GGA-PBE run on ZnSiO3 (Imm2), -3% uniaxial strain along [010] finished: calculated E_g (direct) = 2.535 eV
HSE run on WMoSe₃Te (P3m1) finished: calculated E_g (direct) = 1.355 eV
HSE06@PBE run on Ga2S2Se (Imm2), -1.2% biaxial strain in the (100) plane finished: calculated E_g (direct) = 1.554 eV
HSE06@PBE run on Li₃Bi (P6₃/mmc) finished: calculated E_g (direct) = 1.451 eV
GGA-PBE run on La₃Al₂GaO₉ (P3̄m1) finished: calculated E_g (direct) = 3.617 eV
SCAN run on MgZnGa₄O₈ (F4̄3m) finished: calculated E_g (direct) = 3.528 eV [experiment: Zn0.5Mg0.5Ga2O4 (alloy, spinel, Fd-3m): optical gap 4.75 eV (single crystal, pseudo-direct, optical absorption)]
GGA-PBE run on Ba3HfZr2O9 (Cmmm) finished: calculated E_g (direct) = 3.539 eV
WC run on Sb2SeTe2, sheet finished: calculated E_g (direct) = 0.853 eV